| formula | space group | theory | formation energy per atom [eV atom⁻¹] |
|---|---|---|---|
| monoclinic CaB2TeO6 | No. 14 | r²SCAN | -2.34 |
| orthorhombic MoPt3P5 | No. 29 | r2SCAN+rVV10 | -0.64 |
| monoclinic IrTaNbO7 | No. 14 | r2SCAN+rVV10 | -2.39 |
| scheelite-type HoCrO4 | - | r2SCAN+U | -2.81 |
| hexagonal ScV2Re3C4 | No. 194 | r²SCAN | -0.32 |
| triclinic YMoSe3 | No. 2 | r2SCAN+rVV10 | -1.34 |
| triclinic NaMoRe2O6 | No. 1 | r²SCAN | -1.79 |
| orthorhombic Hg5GaP2O | No. 29 | r2SCAN+rVV10 | -0.36 |
| monoclinic Nb3C3Sb | No. 8 | r²SCAN | -0.08 |
| cubic NbV2O7 | No. 205 | r²SCAN | -2.66 |
| murdochite-type PbCu6O8 | - | r²SCAN | -0.80 |
| orthorhombic LaTiTaN4 | No. 61 | r²SCAN | -1.54 |